First-principles data

1. Si DB (back-bond neighbors: 1 Ge, 1 O, 1 Si) near the SiO2/strained Si0.5Ge0.5(001) interface (in-plane lattice constant of Si), 0.7 Å into the Si0.5Ge0.5 from interface 2, total charge +1, reaction: among the atoms of Si-H + H on an anion, a step that breaks O-H and forms H-H: r²SCAN (remark: one path at one site in one model; a more direct path may be much lower; the same calculation in HSE06 missed its lab check) transition state energy (ETS) with respect to the isolated neutral DB, gaseous H2 and a hole at the Si0.5Ge0.5 valence band edge 0.73 eV